otherwise unpassivated Si(001)-2×1 surface, band of the Si-Cl stretch of Cl bonded to Si (mixed with the motion of the slab's own bonds; one mode per cell) at the reacting site before the step Cl* + H* → HCl(g) (at the two atoms of one dimer (Si-Cl and Ge-H)), 2.4 nm² cell by rev-vdW-DF2 -> mean length of the stretching bonds 2.097 Å
amorphous In-Ga-Zn-O (In:Ga:Zn = 3:2:1), O atom (bonded to 3 In and 1 Ga at 1.92 to 2.32 Å), defect-free, quenched sample 1 by r2SCAN with semicore states (remark: such values missed their lab check; a learned potential made the glass) -> quadrupole coupling C_Q of ¹⁷O -1.71 MHz
3R-stacked bilayer WSe2 (AbA BcB), under a vertical pressure of 0.5 GPa, sites lettered from the bottom, anions in capitals by rev-vdW-DF2 (remark: not checked against measurements) -> electrostatic potential step (vacuum above minus below) -60.5 mV, interlayer shear mode of rigid layers 16.3 cm-1, interlayer breathing mode of rigid layers 28.0 cm-1, splitting of the top two valence bands at K 70 meV, mean electrostatic potential at the upper layer's atoms minus the lower's -58.2 mV
reaction MoF6* + SiI3* → MoF5* + SiFI3* on the Si-terminated Mo3Si(110) surface by optB88-vdW//rev-vdW-DF2 (remark: the same calculation in rev-vdW-DF2 missed its lab check; further bonds break past the saddle) -> activation barrier from the separately adsorbed reactants 1.39 eV
ferroelectric orthorhombic HfO2, W_i defect by HSE06 (remark: a lower state may be missing; a charge may not be stable; this method missed its lab check on levels) -> zero phonon line (electron capture at charge +4) 3.36 eV, relaxation energy (electron capture at charge +4) 1.01 eV, mean phonon energy (electron capture at charge +4) 78 meV, lower bound on the Huang Rhys factor (electron capture at charge +4) 13.0, classical barrier to nonradiative capture (electron capture at charge +4) 1.37 eV, emission peak if radiative (electron capture at charge +4) 2.35 eV
reaction GeF2(NH2)2(g) + e⁻ → GeF(NH2)2⁻(g) + F(g) by PBE0-D3(BJ)//ωB97X-D3(BJ) (remark: not checked against measurements) -> thermochemical threshold energy at 0 K 3.36 eV
amorphous InGaZnO4 (a-InGaZnO4), Ga atom (bonded to 4 O; 3.83 Å from the defect) at interstitial H (charge -1; as a hydroxyl; nearest metals Zn at 2.5 Å, Zn at 2.6 Å, In at 2.6 Å, In at 2.8 Å and Ga at 2.9 Å) by HSE06 on r2SCAN geometries (remark: such values missed their lab check; a learned potential made the glass; metals trap two of the electrons, and in HSE06 such forms are almost never as stable as charge +1; includes a lasting rearrangement of the glass) -> quadrupole coupling C_Q of ⁷¹Ga -17.4 MHz
cleavage of surface-bound SiH into hydrogen and silicon adatoms on the Si-terminated (111) face of TiSi2 in the C54 structure by harmonic transition-state theory on optB88-vdW//rev-vdW-DF2 (remark: the same calculation in rev-vdW-DF2 missed its lab check on barriers) -> log10 of the forward rate constant in s⁻¹ (200 °C) 9.8, log10 of the forward rate constant in s⁻¹ (300 °C) 10.4, log10 of the forward rate constant in s⁻¹ (400 °C) 10.8
c-Ge (Fd-3m) at a substitutional Si doping level of 6.8×10²⁰ cm⁻³ (atomic fraction 1.56%), periodic array of neutral dopants, at the undoped r2SCAN lattice, no spin-orbit coupling, conduction band edge taken at L by HSE06 on r2SCAN geometries (remark: not checked against measurements) -> band velocity relative to the undoped band's (corrected for the array's band folding, conduction band, at the level that one electron per dopant would reach) 0.99, spectral weight kept by the unfolded band (conduction band, at the level that one electron per dopant would reach) 99 %, share of the band on Si (conduction band, at the level that one electron per dopant would reach) 1.1 %, share of the band on the replaced atom before doping (conduction band, at the level that one electron per dopant would reach) 1.6 %
reaction Al(CH3CH(CH2)CH3)2(CH2CHCH2)* → Al(CH3CH(CH2)CH3)(CH2CHCH2)* + CH3CH(CH2)CH3* on Al/Co-terminated CoAl(110) by harmonic transition-state theory on optB88-vdW//rev-vdW-DF2 (remark: the same calculation in rev-vdW-DF2 missed its lab check on barriers) -> log10 of the backward rate constant in s⁻¹ (300 °C, per site at unit coverages) 6.6, log10 of the reaction probability per collision from the gas (300 °C) 0.0
2H-WS2 in P6_3/mmc, V_S–N_S complex, 2H polytype, at the measured lattice, charge -1, atom: S with 3 W at 2.37 to 2.39 Å, 3.2 Å from the defect by r2SCAN -> Bader charge of S (ground state) -0.73 e, change in the Bader charge of S (from the perfect crystal) -0.04 e
gas-phase reaction HfCp2Cl2 + Si(OH)(NH2)3 → Hf(OSi(NH2)3)CpCl2 + CpH, second reactant: a molecular model of a silanol on nitride; surface modeled: silicon nitride by transition-state theory with Eckart tunneling on ωB97M-V//ωB97X-D3(BJ) (remark: not checked against measurements; another of the model's groups binds in the highest saddle, which may lie too low) -> log10 of the rate constant in cm³ molecule⁻¹ s⁻¹ (100 °C, high-pressure limit) -21.6, log10 of the rate constant in cm³ molecule⁻¹ s⁻¹ (200 °C, high-pressure limit) -20.7, log10 of the rate constant in cm³ molecule⁻¹ s⁻¹ (300 °C, high-pressure limit) -20.1, log10 of the rate constant in cm³ molecule⁻¹ s⁻¹ (400 °C, high-pressure limit) -19.7
bare RuAl (110) substrate, C atom (in CHO2; bonded to 2 O, and to 2 Ru of the surface) of reacted HCOOH (split into CHO2 (on Al and Ru) and H (on Ru)), coverage 1.00 per nm² by RPBE ΔSCF on r2SCAN+rVV10 geometries (remark: not checked against measurements; other products may be lower) -> core-level C 1s binding-energy shift (relative to C bonded to H and 2 O in gaseous HCOOH, after adding the adsorbate-free surface's work function) -4.34 eV
NH3 adsorbed on the clean Pd(111) surface, coverage 0.95 per nm², intact by vdW-DF2 -> shortest bond from adsorbate N to surface Pd 2.24 Å
dehydrated surface of amorphous SiO2 bearing strained, exposed Si centers and 1.4 free OH groups per square nanometer, reaction MoCl5 → MoCl4* + Cl* at a full inhibitor layer of aniline (bound by aniline → C6H6N* + H*; 1.4 per nm²), less one molecule per cell,, 1.45 nm² cell by HSE06-D3(BJ)//r2SCAN+rVV10 (remark: not checked against measurements; one patch of a glass that a learned potential made; the slab has a lower form) -> reaction energy (from the separated reactants to the adsorbed products) -2.16 eV
gas-phase oxygen transfer Ru(PhEt) + N2O → RuO(PhEt) + N2, PhEt: ethylbenzene by PBE0-D3(BJ)//ωB97X-D3(BJ) (ωB97X-V for some structures) (remark: the same calculation in ωB97M-V missed its lab check on activation energies; a lower saddle may exist) -> transition-state enthalpy at 298 K (relative to the separated reactants, triplet path, step 1 of 2) -25.1 kJ/mol
wurtzite GaN with 4.17% Zn and 4.17% Zr on the cation sublattice, stress-free, one quasi-random Ga44Zn2Zr2N48 cell, uniform polarization reversal through the layered hexagonal structure by r2SCAN (remark: the same calculation in r2SCAN+rVV10 missed its lab check; real films switch at far lower fields) -> intrinsic coercive field from the path's steepest slope (forward) 34.6 MV/cm, intrinsic coercive field from the path's steepest slope (backward) 34.1 MV/cm
SnO2 (P42/mnm) with H on 2.08% of the O sites (1.1×10²¹ cm⁻³), periodic array of neutral dopants, at the undoped r2SCAN lattice, no spin-orbit coupling by HSE06 on r2SCAN geometries (remark: not checked against measurements) -> dopant scattering potential for electrons (rms matrix element times cell volume, between states 0.65 Å⁻¹ apart and 1.50 eV from the band edge) 210 eV Å³
gas-phase reaction HfF2(OH)2⁻ → HfF2(OH) + OH⁻ by ωB97M-V//ωB97X-D3(BJ) (remark: not checked against measurements; the ion is at best metastable; a dipole-bound anion wouldn't show in this basis) -> dissociation energy at 0 K 3.76 eV
Si (Fd-3m) with Tl on 3.12% of the Si sites (1.5×10²¹ cm⁻³), periodic array of neutral dopants, at the undoped r2SCAN lattice, no spin-orbit coupling by LAK on r2SCAN geometries (remark: not checked against measurements; the mass is rough, as the band is strongly mixed) -> band velocity relative to the undoped band's (corrected for the array's band folding, at the Fermi surface) 0.99
bixbyite In2O3, W_In defect, on the 24d site with 6 O neighbours at a mean 2.19 Å by DD-RSH-CAM (remark: a lower state may be missing) -> emission width at 300 K (hole capture at charge +2) 0.72 eV
interstitial F in amorphous In-Ga-Zn oxide (In:Ga:Zn = 1:1:2), charge -1, as a fluoride ion, with F bonded to Zn at 2.05 Å, Zn at 2.36 Å, In at 2.53 Å by r2SCAN (remark: a learned potential made the glass) -> highest harmonic wavenumber of the defect's atoms, with the host held 299 cm-1, Bader charge of that F -0.82 e
β-Si3N4 in P63/m, Al on Si's site next to interstitial O, charge +1, spin 1, about C1 symmetry, nucleus: N with 2 Si at 1.73 to 1.75 Å and 1 Al at 1.83 Å, 3.0 Å from the atom with the most spin by DD-PBE0 on HSE06 geometries (remark: the sign means little, as η is near 1) -> quadrupole coupling eQVzz/h of ¹⁴N 1.88 MHz
Ir(111) with adsorbed Zn(C2H5)F by detailed balance with unit sticking on RPBE//rev-vdW-DF2 (remark: the same calculation in rev-vdW-DF2 missed its lab check on binding energies; some starts fell apart, so it may be short-lived) -> log10 of the desorption rate constant in s⁻¹ (200 °C) 12.2, log10 of the desorption rate constant in s⁻¹ (300 °C) 12.8, log10 of the desorption rate constant in s⁻¹ (400 °C) 13.2
rutile TiO2 with 2 La for Ti and 1 O vacancy in 8 formula units, lowest arrangement found, (001) film at +2% biaxial strain, space group P1 by LDA (remark: not checked against measurements; the rutile cell is partly reconstructed) -> calculated band gap 2.62 eV
cubic Laves phase Al2Lu in Fd-3m, (111) top surface, current in that plane and perpendicular to [10-1], single crystal with fully diffuse surfaces by r2SCAN + a Boltzmann size-effect model (remark: not checked against measurements; its bulk resistivity comes from a calculation that missed its lab check) -> thin-film resistivity at 295 K (5 nm thick) 35.4 μΩ cm, thin-film resistivity at 295 K (10 nm thick) 27.9 μΩ cm, thin-film resistivity at 295 K (20 nm thick) 24.1 μΩ cm
theta-Al2O3, H_i–V_Al complex, in its lowest form at each charge by r2SCAN (remark: not checked against measurements) -> relaxation volume (charge 0) -1.4 Å³
Si2H6 adsorbed on bare Mo(110), coverage 0.89 per nm², intact by r2SCAN+rVV10 (remark: this method missed its lab check; partly dissociated, with a bond stretched by over 18%; at best metastable, as a reacted form is lower in r2SCAN+rVV10) -> adsorption energy (negative if bound) -4.83 eV
Ti–O bond cleavage in Ti(OH)3-OTi(OH)3 (a cluster model of TiO2) by H3PO4 in aqueous solution, 3 further explicit waters, etchant at 1 mol/L, a path on which the metal first binds the new group by ωB97M-V/C-PCM//B3LYP-D4 (remark: this method missed its lab check; includes the metal's uptake of water; the metal may hold too few waters; forms with a further bridge, which can be much lower, were left out) -> Gibbs energy of the reactant complex relative to the separated reactants (25 °C) 2.9 kJ/mol, Gibbs energy of the first transition state relative to the separated reactants (Ti-O forms, 25 °C) 5.3 kJ/mol, Gibbs energy of the first intermediate relative to the separated reactants (with the bond whole and a new group other than water on the metal, 25 °C) -28.1 kJ/mol, Gibbs energy of the second transition state relative to the separated reactants (Ti-O forms, 25 °C) -6.8 kJ/mol, Gibbs energy of the second intermediate relative to the separated reactants (with the bond whole and a new group other than water on the metal, 25 °C) -39.9 kJ/mol, Gibbs energy of the third transition state relative to the separated reactants (H transfer, 25 °C) 4.8 kJ/mol
CaSi2 in R-3m, V_Ca defect by PBEsol + defect scattering theory (remark: not checked against measurements) -> residual resistivity in the dilute limit (averaged over directions) 31.1 μΩ cm per at.%
a-In-Ga-O (In:Ga = 3:1) containing an O_i defect, at a site where it rests at charge 0 as a peroxide ion, with O bonded to In at 2.23 Å, In at 2.24 Å, and O bonded to In at 2.07 Å, In at 2.17 Å by HSE06 (relaxed in HSE06) (remark: a learned potential made the glass; not checked against measurements, and a related check on crystals missed; the RPA puts such levels lower in energy; one site in one model) -> transition level below conduction band (0/-2) 0.70 eV
4H-SiC(0001), with one OH on each top Si atom, ordered monolayer of the silanetriol C12H28O3Si (O-H* + R-Si(OH)3 → O-Si(OH)2R* + H2O, R = dodecyl), 4.07 molecules per nm², 1 per cell by BEEF-vdW on rev-vdW-DF2 geometries (remark: not checked against measurements; on the hexagonally stacked one of this polytype's two terraces; the silanes aren't cross-linked) -> reaction energy per molecule (from the uncoated surface and the gas, negative if favourable) -0.71 eV